Simulation summary

MACE-MPA-0 (machine-learned potential) predicts that TiVW2 (Cmmm) has a lowest optical phonon at the zone centre (negative if imaginary) of 80.98 cm⁻¹.